First-principles data

Crystal & Symmetry & Case & Functional & Computed E$_g$^dir [eV] \\
\hline
PtZnSi$_4$N$_4$ & No. 132 & - & optB86b-vdW & 1.656 \\
monoclinic HfPtRuSb$_{2}$Ti & Cc, no. 9 & +0.8% axial strain in the [010] direction & rev-vdW-DF2 & 0.921 \\
In$_2$AlN$_3$ & No. 119 & +1.5% biaxial strain in the (001) plane, other dimensions held & evGW0@PBEsol & 1.080 \\
ScCa2BiO6 & R3 & +2.25% shear strain between [0001] and [11-20] & M06-SX & 4.570 \\